compound; space group; system; functional; remark; result
N DB with three Ga back bonds near the Si3N4/Al0.25Ga0.75N interfaces on the polar faces; -; 0.9 Å into the Al0.25Ga0.75N from interface 2, the N face, (000-1), of Al0.25Ga0.75N against Si3N4, total charge 0, reaction: N-H + H′2 → N-H′ + HH′; r2SCAN meta-GGA; "one path at one site in one model; an end point may not be fully relaxed; the path dips below its end; not checked against measurements"; energy of the final state relative to the initial state 0.00 eV
InMe3 adsorbed on 4H-SiC(0001), with one OH on each top Si atom; -; coverage 1.02 per nm², intact; r2SCAN+rVV10; "not checked against measurements; an idealized termination"; adsorption energy (negative if bound) -0.69 eV
W; Im-3m; in shear on (112) along [11-1], other stresses relaxed; RPBE; -; "τ_true(γ = 1.4%) 2.16 GPa; τ_true(γ = 3.5%) 5.28 GPa; τ_true(γ = 7%) 10.1 GPa; τ_true(γ = 10.5%) 14.0 GPa; τ_true(γ = 14%) 16.7 GPa; τ_true(γ = 17.5%) 18.6 GPa"
Cu-for-Ta substitution in amorphous Cu50Ta50; -; mean over sites; RPBE on r2SCAN geometries; "the same calculation in r2SCAN missed its lab check; a learned potential made the glass; only 2 sites gave a value; sites were chosen for an easy hop of the host's atom"; ΔEa vs Ta self-diffusion, vacancy hop (barrier difference − binding) 0.12 eV
gaseous MgBr; -; name: magnesium monobromide; ωB97M-V//ωB97X-D3(BJ); -; "energy change of the cation on relaxation from the neutral geometry -0.07 eV; energy change of the anion on relaxation from the neutral geometry -0.15 eV"
an O vacancy with added N near the interface of amorphous HfO2 on amorphous In2O3; -; 0.0 Å into the amorphous HfO2 from interface 1; HSE06 hybrid DFT; one site in one model; "total spin magnetisation in charge state -1 0.00 μB; d(N–Hf), shortest bond of the N atom, q = -1 2.116 Å; Q(N) from IAO analysis, charge state -1 -0.94 e"
the reaction CH3CH2CH3* → CH3CHCH3* + H* on N/Ti-terminated TiN(100); -; -; rev-vdW-DF2; not checked against measurements; reaction energy E_rxn, non-interacting separate adsorbates 1.07 eV
CO⁺ formation by elimination of neutral W(CO)3(PH3) from gas-phase W(CO)4(PH3)⁺; -; -; ωB97M-V//ωB97X-D3(BJ); "not checked against measurements; far from the other functionals"; dissociation energy at 0 K 8.71 eV
Pca2_1 HfO2:Sn with 6.25% Sn on the cation sublattice and 3.12% uncompensated O vacancies on the O sublattice; -; stress-free, one quasi-random Hf30Sn2O62 cell, uniform polarization reversal through the tetragonal structure; r2SCAN meta-GGA; "the same calculation in r2SCAN+rVV10 missed its lab check; the tetragonal structure is distorted; real films switch at far lower fields"; "forward-switching intrinsic Ec, from the steepest gradient of the energy–polarization path 14.7 MV/cm; Ec (intrinsic, max. path slope, backward) 9.0 MV/cm"
monoclinic InGaZnO4; P2/m, No. 10; point defect Os_Ga, Ga and Zn ordered in rows, charge +2, spin 1/2, about Cs symmetry, nucleus: In with 6 O at 2.15 to 2.28 Å, 3.72 Å from the atom with the most spin; r2SCAN on HSE06 geometries; -; "quadrupolar coupling constant CQ of ¹¹⁵In 192 MHz; atomic spin population (Voronoi partitioning) 0.000 electrons"
*CHCHCCHCH + *O → *CHCHCCHC + *OH on Ni(111); -; -; r2SCAN+rVV10//rev-vdW-DF2; not checked against measurements; reaction energy E_rxn, non-interacting separate adsorbates 0.17 eV
zircon-type HfSiO4; -; nearest-neighbor N_O–V_O pair, charge +2, spin 1/2, about Cs symmetry, nucleus: O with 1 Si at 1.63 Å and 2 Hf at 2.12 to 2.30 Å, 2.71 Å from the atom with the most spin, mean of 2 alike; HSE06 hybrid DFT; -; "isotropic hyperfine parameter a for ¹⁷O -12.7 MHz; ¹⁷O anisotropic HFCC A_aniso (A∥ = A_iso + 2A_aniso) -5.27 MHz; atomic spin population (Voronoi partitioning) 0.030 electrons; l = 0 projected spin population in the atom's PAW sphere 0.002 electrons; atomic p spin population ρp (PAW sphere) 0.025 electrons"
cubic Cu2O; Pn-3m, No. 224; point defect Si_O; r2SCAN with HSE06 band edges; "spin-orbit coupling matters here, and is left out; a charge may not be stable"; "E(2+/1+) - E_VBM 0.22 eV; E_CBM - E(2+/1+) 1.81 eV"
Ru(0001) + 1.3 Cl/nm² (adsorbed on the bare surface); -; 0.76 nm² cell; r2SCAN+rVV10; from a provisional projection; "back-bond strength as mean ICOHP before modification, Ru–Ru bonds that stay intact at surface Ru bonding to 1 added Cl -1.57 eV; back-bond strength as mean ICOHP after modification, intact Ru–Ru bonds of surface Ru bonded to 1 added Cl -1.48 eV"
monoclinic HfO2; P2_1/c, No. 14; nearest-neighbor Si_Hf–F_i pair, charge -1, C1 symmetry, local vibrational mode: the 2nd highest of 4, mainly a stretch of O-Si; RPBE at r2SCAN's lattice; its lab check passed, but had no case like this; harmonic frequency 1019 cm^-1
the gas-phase reaction [In(vinyl)3]2 → 2 In(vinyl)3; -; -; a collision-limit estimate on PBE0-D3(BJ); not checked against measurements; "log₁₀ of the upper-bound high-pressure-limit rate coefficient in s⁻¹ at 200 °C 10.3; log₁₀ of the upper-bound high-pressure-limit rate coefficient in s⁻¹ at 300 °C 11.8; log₁₀ of the upper-bound high-pressure-limit rate coefficient in s⁻¹ at 400 °C 12.8"
the gas-phase dissociative ionization e⁻ + HfCl(OMe)2 → Hf(OMe)2⁺ + Cl + 2 e⁻; -; -; CCSD(T)//ωB97X-D3(BJ); not checked against measurements; 0 K thermochemical threshold energy 11.31 eV
interstitial O in amorphous In-Zn oxide (In:Zn = 1:3); -; at a site where it rests at charge 0 as a peroxide ion, with O bonded to Zn at 1.95 Å, In at 2.21 Å, and O bonded to Zn at 1.95 Å, Zn at 2.06 Å; HISS; "a learned potential made the glass; not checked against measurements, and a related check on crystals missed; a single hole may be bound too weakly; one site in one model; includes a lasting rearrangement of the glass"; "E_CBM - E(0/1−) -0.14 eV; E_CBM - E(1−/2−) 1.74 eV; E(0/1−) - E_VBM 3.11 eV; E(1−/2−) - E_VBM 1.23 eV"
vanadium atom replacing one molybdenum atom in a freestanding 2H-phase MoS2 monolayer biaxially stretched by 2%; -; -; r2SCAN+rVV10 + SOC; such values missed their lab check; "E(1+/0) - E_VBM -0.28 eV; E_CBM - E(1+/0) 1.57 eV; position of the +1/0 defect transition level relative to E_vac -6.29 eV; E(0/1−) - E_VBM 0.53 eV; E_CBM - E(0/1−) 0.76 eV; position of the 0/-1 defect transition level relative to E_vac -5.49 eV"
amorphous Ga-Zn-O with Ga:Zn = 1:1; -; "O atom (of a hydroxyl; neighbours Ga at 1.91 Å (which has 5 O), Zn at 1.97 Å (3 O); H at 0.970 Å; 0.97 Å from the defect) at interstitial H (charge -1; as a hydroxyl; nearest metals Ga at 2.4 Å, Zn at 2.4 Å, Zn at 2.7 Å, Zn at 3.1 Å and Zn at 3.2 Å)"; HSE06 on r2SCAN geometries; "such values missed their lab check; a learned potential made the glass; metals trap two of the electrons, and in HSE06 such forms are almost never as stable as charge +1; includes a lasting rearrangement of the glass; the sign means little, as η is near 1"; "C_Q (e²qQ/h) of ¹⁷O 7.17 MHz; quadrupolar asymmetry parameter ηQ 0.83"
reaction of the HF2⁻ anion with Al(OH)2(H2O)–NHAl(OH)2(H2O) (model compound for AlN) that cleaves the Al–N linkage in water; -; 3 further explicit waters, etchant at 1 mol/L, a path on which the metal first binds the new group; DLPNO-CCSD(T)/CBS//B3LYP-D4 plus ωB97M-V/SMD solvation; "this method missed its lab check; the metal has fewer neighbors than in many solids, so may react far more easily than its film; the metal may hold too few waters; ωB97M-V's barriers on metals are below measured ones; forms with a further bridge, which can be much lower, were left out"; "Gibbs free energy barrier at 25 °C (largest rise from the reactants or any preceding minimum) 48.6 kJ/mol; base-10 logarithm of the per-bond Eyring rate in s⁻¹ at 25 °C and an etchant concentration of 1 mol L⁻¹ 4.3"
aqueous Si-N scission of Si(NHSiH3)3-NH2 (SiN cluster model) by 2 HF; -; 3 further explicit waters, etchant at 1 mol/L, its parts already together, associative path; r2SCAN-D4/SMD//B3LYP-D4; "this method missed its lab check; ωB97M-V's Si-N barriers are far below those from measured etch rates"; "Gibbs free energy barrier at 25 °C (largest rise from the reactants or any preceding minimum) 24.3 kJ/mol; lg(k/s⁻¹) per bond from Eyring theory at 25 °C and c(preassociated etchant) = 1 mol/L 8.5"
a shorted capacitor of wurtzite ZnO (0001) between Pd(111) electrodes; -; 8 cation planes thick, fcc Pd strained to fit the film, abrupt single-domain model; spin-polarized r2SCAN+rVV10 on geometries relaxed without spin; "the same calculation in r2SCAN+rVV10 missed its lab check; sensitive to spin; a band edge is near the Fermi level in r2SCAN+rVV10, so carriers may spill into the film; includes any change in the interface's bonding"; change in electron barrier height on polarisation reversal (pointing away from the electrode minus towards it) -0.05 eV
the aqueous cleavage of the Ge-Ge bond of Ge(SiH3)2(OH)-GeH3 (a cluster model of SiGe) by F⁻; -; 3 further explicit waters, etchant at 1 mol/L, direct path with no adduct; r2SCAN-D4/SMD//B3LYP-D4; "this method missed its lab check; no saddle was found, so a constrained structure stands in for it"; ΔG(TS1) vs. separated reactants (Ge-F forms, Ge-Ge breaks, 25 °C) 119.8 kJ/mol